| crystal | symmetry | case | theory | remark | energy of substitution [eV] |
|---|---|---|---|---|---|
| MoB4 | Immm | C substituting for B, 1 in 20 | r²SCAN | doubtful: it includes the strain energy of another functional's geometry | 1.92 |
| CdHg2Te3 | P3m1 | Br substituting for Te (next to 4 Hg), 1 in 12 | MACE-MPA-0 (machine-learned potential) | - | -0.28 |
| orthorhombic ZrTiSi₄ | Amm2 | Ge_Si (site 4 of 4), 1 in 20 | MACE-MPA-0 (machine-learned potential) | - | 0.19 |
| Cd5S2SeTe2 | Cm | I substituting for S (site 2 of 2), 1 in 6 | r²SCAN+D3(BJ)-ATM | doubtful: it includes the strain energy of another functional's geometry | 1.05 |
| monoclinic TaNbP₄ | Cm | Sn_Nb, 1 in 6 | PBE | doubtful: it includes the strain energy of another functional's geometry | 4.44 |
| thortveitite-type Cd₂As₂O₇ | - | Cl_O (site 2 of 3), 1 in 21 | SevenNet-0 (machine-learned potential) | - | 0.87 |
| trigonal In₃NP₂ | P3m1 | Si_N, 1 in 4 | PBEsol | - | 0.21 |
| monoclinic TaW₂Si₆ | C2/m | Ta-site vanadium, 1 in 5 | r²SCAN | - | -0.01 |
| orthorhombic Ga₂AlAs₃ | Imm2 | Bi_As (next to 1 Al and 3 Ga), under +0.75% of biaxial strain in the (001) plane, 1 in 15 | PET-MAD-S 1.6 (machine-learned potential) | - | 1.27 |
| orthorhombic Ga₃AlAsP₂Sb | Aem2 | Be_Al, 1 in 4 | PBEsol | doubtful | 0.65 |
| InSb-I | - | Ge_Sb, 1 in 16 | LDA | doubtful: it includes the strain energy of another functional's geometry | 0.55 |
| orthorhombic Mg₃Zn₅O₈ | Imm2 | Cd_Mg (site 2 of 3), 1 in 6 | MACE-MPA-0 (machine-learned potential) | - | 3.44 |
| C15 HfZn₂ | Fd3̄m | Ti_Hf, 1 in 8 | PW91 | doubtful: it includes the strain energy of another functional's geometry | 0.13 |
| B2 RuAl | Pm3̄m | Si_Al, 1 in 16 | PBEsol | - | -0.62 |
| GeSi7 | R3m | Ga substituting for Si (site 6 of 7), 1 in 28 | PBE | - | 0.63 |
| orthorhombic MgZn₂O₃ | Cmc2₁ | Ga_Zn (site 2 of 2), 1 in 8 | r²SCAN+rVV10 | doubtful: it includes the strain energy of another functional's geometry | 0.33 |